Simulation summary

Formula & Symmetry & Method & E_form [eV atom⁻¹] \\
\hline
Au2HgSn & P-6m2 & MACE-MPA-0 (machine-learned potential) & -0.08 \\